Simulation summary

We ran PET-MAD-S 1.6 (machine-learned potential) on Ge2Sn3SiN8 (Pm) (+0.75% biaxial strain in the (100) plane) and found that its volume is 14.2 Å³/atom. We ran DFT (PBE) on a sheet of GeSb2Te4 (remark: doubtful) and found that its ionization energy is 4.58 eV. We ran r2SCAN+D3(BJ) on trigonal Al8Te4Se3S (P3m1, no. 156) (biaxial ε_∥ = -3.6%, (0001) plane) and found that its hole mass (harmonic mean over directions) is 0.318 m_e, its energy relative to the unstrained cell is 26.19 meV/atom and its mean in-plane stress, positive in tension is -4.464 GPa. When Ag2AuSn (Fm-3m) is calculated with AM05, the formation energy is -0.01 eV/atom. When bcc Ag is calculated with vdW-DF-cx (remark: doubtful), the density of states within about 0.2 eV of the Fermi level is 0.277 states/eV per atom. When trigonal Ba2SrO3 (P-3m1, no. 164) (at 4 gigapascals) is calculated with DFT (PBEsol), the volume is 18.7 Å³/atom. When tetragonal TiMo5 (P4/mmm, no. 123) (uniaxial strain ε = +2% along [100]) is calculated with DFT (PBE), the volume is 16.0 Å³/atom. When rhombohedral ScAlN2 (R-3m, no. 166) (biaxial ε_∥ = +1%, (10-10) plane) is calculated with DFT (PBEsol) (remark: doubtful), the mean electron effective mass is 0.36 m_e. We ran DFT (PBEsol) on orthorhombic AgCuCoSn (Pmm2, no. 25) and found that its formation energy is 0.07 eV/atom. We ran PET-MAD-S 1.6 (machine-learned potential) on monoclinic Zn3Sb2S2Cl8 (C2/m, no. 12) (remark: without LO-TO splitting) and found that its highest zone-center phonon frequency is 400 cm-1. We ran SevenNet-l3i5 (machine-learned potential) on cubic K2WCl6 (Fm-3m, no. 225) and found that its volume is 28.4 Å³/atom. We ran mBJ on tetragonal HfTiO4 (I41/amd, no. 141) and found that its calculated smallest direct gap is 4.679 eV. When hexagonal WMo3Te8 (P-6m2, no. 187) is calculated with HSE06@PBE, the calculated smallest direct gap is 1.320 eV. When monoclinic MoFeAl6 (C2/m, no. 12) (biaxial ε_∥ = +1.2%, (100) plane) is calculated with MACE-MPA-0 (machine-learned potential), the volume is 14.3 Å³/atom. We ran DFT (PBEsol) on rhombohedral In2GaAlO6 (R3, no. 146) (biaxial ε_∥ = +0.5%, (11-20) plane) and found that its lattice constant a is 5.250 Å, its lattice constant c is 13.83 Å, its density is 6.403 g/cm³, its mean distance to the nearest neighbour is 1.978 Å, its shortest distance from Al to its first shell of neighbours is 1.928 Å and its longest distance from Al to its first shell of neighbours is 1.974 Å. When hexagonal Sc2LuAlO6 (P-6m2, no. 187) (at 1.5 gigapascals) is calculated with r2SCAN0, the calculated smallest direct gap is 6.378 eV. When cubic RbTaO3 (Pm-3m, no. 221) is calculated with GW (G0W0@PBE), the calculated band gap is 2.98 eV. When orthorhombic Hf2VTiO8 (C222, no. 21) is calculated with MACE-MPA-0 (machine-learned potential), the lowest optical phonon at the zone centre (negative if imaginary) is -163.6 cm⁻¹. We ran HSEsol on tetragonal SiS2 (I-42d) (-1.5% uniaxial strain along [100]) and found that its calculated band gap is 3.86 eV. We ran WC on orthorhombic Ni2Ge (Pnma, no. 62) (-2.25% biaxial (001) strain at constant perpendicular cell length) and found that its density of states within about 0.4 eV of the Fermi level is 0.476 states/eV per atom. We ran DFT-LDA on tetragonal TaP (I41md, no. 109) and found that its elastic constant C44 is 116.1 GPa, its Poisson's ratio (Hill average) is 0.270, its longitudinal speed of sound in a polycrystal is 5.832 km/s, its transverse speed of sound in a polycrystal is 3.276 km/s and its elastic Debye temperature is 437.3 K. We ran PET-OMat-S (machine-learned potential) on HgZnTe2 (P3m1) and found that its formation energy is -0.30 eV/atom. We ran optB88-vdW on ScInSi2O7 (C2) and found that its mean electron effective mass is 0.54 m_e. When rhombohedral MgZnO2 (R-3m, no. 166) (biaxial ε_∥ = -1%, (0001) plane) is calculated with DFT-LDA, the strain normal to the (0001) plane is 0.654 %.